DFT results

[PW91] Fe₂Co₅, (100) thin film, ~8 Å thick ({310} of the parent cubic lattice), outermost Fe replaced by Ru: magnetic moment = 1.76 Bohr magnetons per atom